Zr4GeAs7 (Pm), using the Zr4GeSb7 cell parameters by GGA-PBEsol -> density of states within about 0.4 eV of the Fermi level 0.320 states/eV per atom